Computed values

r2SCAN predicts that a (101̄)-oriented surface of Ca₂RhNbO₆ (P2₁/c) (top layer 2 O, then O) has a surface energy of 1.60 J m-2.
r2SCAN predicts that the N–Ti antisite pair in epsilon-Ti₂N (charge: 0) (remark: ends as another defect, in which an exchanged atom lies far from the site that it was given) has a total energy change on exchanging the positions of two nearby atoms of 13.59 eV.